Calculated properties

| Crystal | Symmetry | System | Theory | Total energy per atom referenced to zero strain [meV/atom] | Mean biaxial stress (tension positive) [GPa] |
|---|---|---|---|---|---|
| intermetallic Pt₃Al | Pm-3m | (111) biaxial strain, ε_∥ = +2%, ε_⊥ = 0 | MEAM (force field) | 20.42 | 10.60 |